Simulation summary

TASK gives Pt2Mo-type VNi$_2$ (remark: not checked against measurements) a specific Sharvin conductance, (111) plane of 1.34 ×10¹⁵ S/m² and an average Sharvin conductance per unit area over all plane orientations of 1.11 ×10¹⁵ S/m².